With r2SCAN, we obtain for B1 YN a vibrational free energy F_vib at T = 50 K of 55 meV atom⁻¹, a vibrational free energy F_vib at T = 100 K of 54 meV atom⁻¹, a vibrational free energy F_vib at T = 200 K of 44 meV atom⁻¹, a vibrational free energy F_vib at T = 298 K of 26 meV atom⁻¹, a vibrational free energy F_vib at T = 600 K of -67 meV atom⁻¹ and a vibrational free energy F_vib at T = 1000 K of -248 meV atom⁻¹.